rutile GeO2 (P42/mnm), vacancy of O next to interstitial H, charge +1, C2v symmetry, local vibrational mode: the highest of 3 | r2SCAN (remark: the H fills the vacancy) | share of the mode's kinetic energy (on the defect's H) 0.94 | angle of the motion from the c axis (for the defect's H) 88 degrees
wurtzite GaN (P63mc), Fe on Ga's site next to Li on Ga's site, charge -2, Cs symmetry, local vibrational mode: the 7th highest of 9, in a phonon gap | r2SCAN | share of the mode's kinetic energy (on the defect's Li) 0.32 | share of the mode's kinetic energy (on an N 2.02 Å from the defect's Li, the higher in share of 2 such) 0.20 | share of the mode's kinetic energy (on an N 2.02 Å from the defect's Li, the lower in share of 2 such) 0.13 | share of the mode's kinetic energy (on a nearby Ga) 0.07 | angle of the motion from the c axis (for the defect's Li) 78 degrees